1. Lu$_4$Rh$_7$Ge$_6$ (Im$\bar{3}$m), cell and coordinates from the r²SCAN meta-GGA: LAK ρλ at constant λ 22.0 ×10⁻¹⁶ Ω m²
2. Zr$_5$Al$_4$ (P6$_3$/mcm), cell and coordinates from the r²SCAN meta-GGA: LAK a-axis ρ₀λ figure of merit in the constant-mean-free-path approximation 30.3 ×10⁻¹⁶ Ω m², product of bulk resistivity and electron mean free path for current along c, with constant mean free path 11.6 ×10⁻¹⁶ Ω m², resistivity-mean free path product ρλ in the constant-λ approximation (from the orientationally averaged conductivity) 19.7 ×10⁻¹⁶ Ω m²
3. Ti2InN (P63/mmc), r2SCAN structure: r2SCAN a-axis ρ₀λ figure of merit in the constant-mean-free-path approximation 18.2 ×10⁻¹⁶ Ω m², product of bulk resistivity and electron mean free path for current along c, with constant mean free path 14.2 ×10⁻¹⁶ Ω m², resistivity-mean free path product ρλ in the constant-λ approximation (from the orientationally averaged conductivity) 16.7 ×10⁻¹⁶ Ω m²
4. CaCu5-type LaCu5 (P6/mmm): LAK (remark: not checked against measurements) a-axis ρ₀λ figure of merit in the constant-mean-free-path approximation 13.8 ×10⁻¹⁶ Ω m², product of bulk resistivity and electron mean free path for current along c, with constant mean free path 6.74 ×10⁻¹⁶ Ω m², orientation-averaged ρ₀λ figure of merit in the constant-mean-free-path approximation 10.2 ×10⁻¹⁶ Ω m²
5. CrB-type NbB (Cmcm): TASK (remark: not checked against measurements) a-axis ρ₀λ figure of merit in the constant-mean-free-path approximation 19.1 ×10⁻¹⁶ Ω m², ρ₀λ product along b (constant mean free path approximation) 12.9 ×10⁻¹⁶ Ω m², product of bulk resistivity and electron mean free path for current along c, with constant mean free path 12.6 ×10⁻¹⁶ Ω m², orientation-averaged ρ₀λ figure of merit in the constant-mean-free-path approximation 14.3 ×10⁻¹⁶ Ω m²
6. CaCu$_5$ (P6/mmm), cell and coordinates from the r²SCAN meta-GGA: HSE06 a-axis ρ₀λ figure of merit in the constant-mean-free-path approximation 12.4 ×10⁻¹⁶ Ω m², product of bulk resistivity and electron mean free path for current along c, with constant mean free path 6.63 ×10⁻¹⁶ Ω m², resistivity-mean free path product ρλ in the constant-λ approximation (from the orientationally averaged conductivity) 9.62 ×10⁻¹⁶ Ω m²
7. Sc3RuC4 (Immm), r2SCAN structure, axes a < b < c: r2SCAN (remark: the lattice has imaginary phonons at 295 K in one or more functionals) a-axis ρ₀λ figure of merit in the constant-mean-free-path approximation 20.2 ×10⁻¹⁶ Ω m², ρ₀λ product along b (constant mean free path approximation) 13.8 ×10⁻¹⁶ Ω m², product of bulk resistivity and electron mean free path for current along c, with constant mean free path 67.2 ×10⁻¹⁶ Ω m², resistivity-mean free path product ρλ in the constant-λ approximation (from the orientationally averaged conductivity) 21.9 ×10⁻¹⁶ Ω m²
8. MgPt5P (P4/mmm), r2SCAN structure: r²SCAN + spin-orbit coupling a-axis ρ₀λ figure of merit in the constant-mean-free-path approximation 15.8 ×10⁻¹⁶ Ω m², product of bulk resistivity and electron mean free path for current along c, with constant mean free path 17.9 ×10⁻¹⁶ Ω m², resistivity-mean free path product ρλ in the constant-λ approximation (from the orientationally averaged conductivity) 16.5 ×10⁻¹⁶ Ω m²
9. tungsten aluminium boride MAB phase: PBEsol (remark: not checked against measurements) a-axis ρ₀λ figure of merit in the constant-mean-free-path approximation 13.6 ×10⁻¹⁶ Ω m², ρ₀λ product along b (constant mean free path approximation) 50.1 ×10⁻¹⁶ Ω m², product of bulk resistivity and electron mean free path for current along c, with constant mean free path 22.9 ×10⁻¹⁶ Ω m², orientation-averaged ρ₀λ figure of merit in the constant-mean-free-path approximation 21.9 ×10⁻¹⁶ Ω m²
10. Lu$_6$Ni$_2$Sn (Immm), r2SCAN-relaxed structure, a < b < c: r²SCAN + spin-orbit coupling a-axis ρ₀λ figure of merit in the constant-mean-free-path approximation 41.6 ×10⁻¹⁶ Ω m², ρ₀λ product along b (constant mean free path approximation) 50.6 ×10⁻¹⁶ Ω m², product of bulk resistivity and electron mean free path for current along c, with constant mean free path 49.1 ×10⁻¹⁶ Ω m², resistivity-mean free path product ρλ in the constant-λ approximation (from the orientationally averaged conductivity) 46.8 ×10⁻¹⁶ Ω m²
11. BaAl$_2$ (Fd$\bar{3}$m), cell and coordinates from the r²SCAN meta-GGA: LAK ρλ at constant λ 15.1 ×10⁻¹⁶ Ω m²
12. rock-salt scandium monophosphide, cell and coordinates from the r²SCAN meta-GGA: r2SCAN ρλ at constant λ 49.1 ×10⁻¹⁶ Ω m²